A surface Si atom (bonded to H and Si, and to 2 F of the adsorbate; 0.8 Å above the adsorbate-free surface's top heavy atom) beside reacted ClF3 (split into Cl (on Si) and 3 × F (on Si)) on silicon (100) surface in the 2×1 reconstruction with one hydrogen atom bonded to each dimer atom (surface concentration Γ = 0.85 nm⁻²) was studied in r²SCAN+rVV10 (remark: other products may be lower), where its bond distance R(Si–H) equals 1.49 Å, its bonded Si–Si distance equals 2.33 Å, its shortest Si–F_ads bond distance equals 1.58 Å and its longest Si–F bond length to the adsorbate equals 1.60 Å.